Computed values

| crystal | symmetry | theory | result |
|---|---|---|---|
| MnNaKO2 | Cccm | r2SCAN+U | minimum Mn–O interatomic distance 2.03 Å; minimum Na–O interatomic distance 2.26 Å; minimum K–O interatomic distance 2.81 Å |
| TiTaMn2Ir2Al2 | P-4m2 | r2SCAN | DOS at the Fermi level 0.054 per eV per atom |
| Zn4Ni4Sc3 | Immm | r2SCAN | spectral reflectance R(λ) at 450 nm 60 %; spectral reflectance R(λ) at 550 nm 65 %; spectral reflectance R(λ) at 633 nm 64 %; spectral reflectance R(λ) at 650 nm 64 % |
| PtRhY2Si4 | Amm2 | r2SCAN | n(Y 4d) per atom summed over filled states 2.2; DOS-weighted average of E − EF over occupied Y 4d states -2.70 eV; n(Rh 4d) per atom summed over filled states 8.4; DOS-weighted average of E − EF over occupied Rh 4d states -3.46 eV; n(Pt 5d) per atom summed over filled states 8.9; DOS-weighted average of E − EF over occupied Pt 5d states -4.81 eV |
| BiPu3H3 | Pm-3n | r2SCAN | Bi-site Vzz 0.00 ×10²¹ V/m²; H-site Vzz 0.25 ×10²¹ V/m²; EFG asymmetry parameter η at the H site 0.00; magnitude of CQ(H) 0.017 MHz; H NQR frequency ν_NQR (highest line) 0.013 MHz |
| Ca8As5Cl | I-4 | r2SCAN+rVV10 shifted to the HSE06 gap | calculated onset–gap separation (E_onset − E_gap) 0.27 eV; threshold energy for direct absorption of 10 per micrometer 2.53 eV; 589 nm absorption coefficient due to k-conserving transitions 0.13 per μm; ideal solar cell efficiency for a 0.5 μm thick absorber with direct absorption only 15.4 % |
| CaAgSn | P-6m2 | r2SCAN | bandgap calculated with spin–orbit coupling (SOC) 0.00 eV |
| Ba3Na3As2P | P-62m | r2SCAN+rVV10 | mean net atomic charge of Na from Bader analysis 0.77 e; mean net atomic charge of Ba from Bader analysis 1.24 e; mean net atomic charge of As from Bader analysis -1.97 e; mean net atomic charge of P from Bader analysis -2.08 e |
| CuV2Te2O10 | P-1 | r2SCAN | single-crystal elastic constant C24 -7.5 GPa; single-crystal elastic constant C25 -4.2 GPa; single-crystal elastic constant C26 20.1 GPa; single-crystal elastic constant C34 -6.7 GPa; single-crystal elastic constant C35 34.0 GPa; single-crystal elastic constant C36 18.2 GPa |
| ZnRbBrCl2 | P2_1/m | r2SCAN+rVV10 | minimum Zn–Cl interatomic distance 2.19 Å; minimum Zn–Br interatomic distance 2.35 Å; minimum Rb–Cl interatomic distance 3.29 Å |
| Ba5SrS6 | C2/m | r2SCAN+rVV10 | bandgap pressure coefficient αP -33.5 meV/GPa; calculated hydrostatic deformation potential of the gap (dE_g/dlnV) 1.59 eV; calculated hydrostatic deformation potential of the lowest direct gap (dE/d ln V) 2.21 eV; inverse volume compressibility 47.6 GPa |
| CsRbSnSe3 | C2/m | r2SCAN+rVV10 | n(Sn 5p) per atom summed over filled states 2.1; n(Se 4p) per atom summed over filled states 4.8; VBM-referenced center of mass of the occupied Se 4p partial DOS -1.16 eV |
| Rh3Ni2Cr | Cmmm | r2SCAN | calculated energy band gap 0.0 eV |
| ordered Mg0.5Cd0.5Se | Cm | r2SCAN+rVV10 | bulk modulus B 52 GPa |
| CsYVS4 | P21/m | r2SCAN+rVV10 | mean net atomic charge of Cs from Bader analysis 0.84 e; mean net atomic charge of Y from Bader analysis 2.03 e; mean net atomic charge of V from Bader analysis 1.54 e; mean net atomic charge of S from Bader analysis -1.10 e |
| NaCrS2O8 | P-3 | r2SCAN+U | effective density of states in the valence band at 300 K 7.3e+20 cm^-3; separation of the two highest valence bands in the VBM spin channel 0.15 eV; separation of the valence-band edges of the two spin channels 0.67 eV |